First-principles data

Within r²SCAN, ZnSnB2O6 (R-3) is found to have an energy above hull (E_hull) of 12 meV per atom, an E_coh per atom of 5.61 eV/atom, a ρ of 5.20 g/cc and a ΔH_f (incl. SOC) of -2.194 eV/atom. NdRbTe2 (R-3m) was studied in r²SCAN+rVV10 (remark: 4f levels left out), where its energy above hull (E_hull) equals 0.0 meV per atom, its ρ equals 5.18 g/cc and its ΔH_f (incl. SOC) equals -1.658 eV/atom. Within r²SCAN, Cu2Ti3O8 (C2/m) is found to have an energy above hull (E_hull) of 92 meV per atom, an E_coh per atom of 5.88 eV/atom and a ρ of 4.70 g/cc. Sn2BaF6 (C2/c) was studied in r²SCAN, where its energy above hull (E_hull) equals 0.0 meV per atom, its E_coh per atom equals 4.57 eV/atom, its ρ equals 4.91 g/cc and its ΔH_f (incl. SOC) equals -3.024 eV/atom.